| crystal | space group | case | theory | remark | result |
|---|---|---|---|---|---|
| MoSi2-type Ti2Pd | - | - | PBEsol | - | average DOS within approximately ±0.2 eV of the Fermi level 0.620 states/eV per atom; ⟨vF⟩ 4.239 10⁵ m/s |
| Ta3MnIr4 | Cmmm, no. 65 | - | PBEsol | - | average DOS within approximately ±0.2 eV of the Fermi level 0.576 states/eV per atom; spin polarization near the Fermi level 2.52 %; maximum local spin moment 1.462 μB |
| Mg2CoZn3 | R-3m | +2.4% shear strain between [11-20] and [1-100] | HSE06 | - | average DOS within approximately ±0.2 eV of the Fermi level 0.429 states/eV per atom; E(ε) − E(0) 1.133 meV/atom; shear stress τ 1.081 GPa |
| Sc4AuAg2Cd | R-3m, no. 166 | - | WC | - | average DOS within approximately ±0.2 eV of the Fermi level 0.888 states/eV per atom |
| D019 Ti3Sn | P63/mmc, no. 194 | - | LDA | doubtful: the average over energy may be far from the value at the Fermi level itself, and can even change the other way | average DOS within approximately ±0.2 eV of the Fermi level 1.130 states/eV per atom |
| ScAgLiAl | F-43m | - | r2SCAN | - | average DOS within approximately ±0.2 eV of the Fermi level 0.112 states/eV per atom; isotropic shear modulus μ (Hill approximation) 54.12 GPa; Young's modulus (Voigt–Reuss–Hill average) 132.8 GPa; elastic stiffness c11 120.8 GPa; elastic stiffness c12 61.12 GPa; elastic stiffness c44 80.58 GPa |
| YRu3B2 | P6/mmm, no. 191 | fixed URu3B2 cell | HSE06 | - | average DOS within approximately ±0.2 eV of the Fermi level 0.496 states/eV per atom |
| Ga2Bi2Se5 | P-3m1, no. 164 | - | LDA | - | average DOS within approximately ±0.2 eV of the Fermi level 0.228 states/eV per atom |
| Ti2VSSe5 | P3m1, no. 156 | fixed Hf2VSSe5 cell | LDA | - | average DOS within approximately ±0.2 eV of the Fermi level 0.478 states/eV per atom; spin polarization near the Fermi level 57.41 %; maximum local spin moment 1.262 μB |
| Zn2InBi2 | I4/mmm, no. 139 | - | r2SCAN+SOC | - | average DOS within approximately ±0.2 eV of the Fermi level 0.346 states/eV per atom |
| Lu3RuGa2Zn3 | P-62m, no. 189 | fixed Sc3RuGa2Zn3 cell | PBEsol | - | average DOS within approximately ±0.2 eV of the Fermi level 0.828 states/eV per atom; elastic stiffness c11 159.1 GPa; elastic stiffness c12 92.20 GPa; elastic stiffness c13 117.9 GPa; elastic stiffness c33 157.6 GPa; elastic stiffness c44 64.43 GPa |
| HgFeRh4Al2 | P4/mmm, no. 123 | - | r2SCAN+rVV10 | - | average DOS within approximately ±0.2 eV of the Fermi level 0.202 states/eV per atom; spin polarization near the Fermi level -18.64 %; maximum local spin moment 3.457 μB |
| VFeRhPt | Pmmm, no. 47 | 3 GPa | PBEsol | doubtful | average DOS within approximately ±0.2 eV of the Fermi level 0.597 states/eV per atom; ⟨vF⟩ 3.457 10⁵ m/s; spin polarization near the Fermi level -46.37 %; maximum local spin moment 2.408 μB; magnetocrystalline anisotropy energy E_MCA (positive favors an easy axis) -0.577 meV/atom; magnetocrystalline anisotropy energy per unit volume (positive values favor an easy axis) -7.134 MJ/m³ |
| PdNiSi | P4/nmm, no. 129 | fixed PdNiGe cell | vdW-DF2 | - | average DOS within approximately ±0.2 eV of the Fermi level 0.210 states/eV per atom |
| Hf2CrN | P63/mmc, no. 194 | - | PBEsol | not the ground state | average DOS within approximately ±0.2 eV of the Fermi level 0.593 states/eV per atom; spin polarization near the Fermi level -9.37 %; maximum local spin moment 2.086 μB |
| nickel monoaluminide | P213, no. 198 | - | optB88-vdW | - | average DOS within approximately ±0.2 eV of the Fermi level 0.350 states/eV per atom |
| Sr4Cd5La | P4/mmm, no. 123 | - | r2SCAN+rVV10 | - | average DOS within approximately ±0.2 eV of the Fermi level 0.755 states/eV per atom |
| ScPt5As | P4/mmm, no. 123 | - | r2SCAN+rVV10 | - | average DOS within approximately ±0.2 eV of the Fermi level 0.195 states/eV per atom |
| Ru3Co4Sn2 | P-3m1, no. 164 | - | HSE06 | not the ground state; doubtful: this method may have relaxed the cell to another structure than the given one | average DOS within approximately ±0.2 eV of the Fermi level 0.353 states/eV per atom; spin polarization near the Fermi level -22.49 %; maximum local spin moment 2.260 μB |
| NiRuF6 | P312, no. 149 | -2% strain applied along the [1-100] axis | PBEsol | - | average DOS within approximately ±0.2 eV of the Fermi level 0.603 states/eV per atom; spin polarization near the Fermi level -99.86 %; maximum local spin moment 1.689 μB; E(ε) − E(0) 1.076 meV/atom; uniaxial stress σ (positive in tension) -1.642 GPa |
| MoCr3Al2C2 | P3m1, no. 156 | - | r2SCAN | - | average DOS within approximately ±0.2 eV of the Fermi level 0.673 states/eV per atom; isotropic shear modulus μ (Hill approximation) 143.6 GPa; Young's modulus (Voigt–Reuss–Hill average) 349.1 GPa; elastic stiffness c11 392.3 GPa; elastic stiffness c12 96.71 GPa; elastic stiffness c13 122.0 GPa |
| La4IrRh3Au2 | Cm, no. 8 | - | PBEsol | - | average DOS within approximately ±0.2 eV of the Fermi level 0.655 states/eV per atom |
| Mg2LuAu2Ga2 | R-3m, no. 166 | - | PBEsol | - | average DOS within approximately ±0.2 eV of the Fermi level 0.357 states/eV per atom |
| Ga2STe2 | R-3m, no. 166 | fixed Sb2STe2 cell | r2SCAN | - | average DOS within approximately ±0.2 eV of the Fermi level 0.423 states/eV per atom |